At the r2SCAN level, orthorhombic La1 Sn1 Zr2 (space group Cmcm, No. 63) shows a log moment slope with log volume of -1.57 and a hydrostatic bulk modulus of 66.1 GPa.
According to r2SCAN, monoclinic Al2 Au6 Mn1 (space group C2/m, No. 12) has a states at Fermi level with spin-orbit coupling of 0.26 per eV per atom.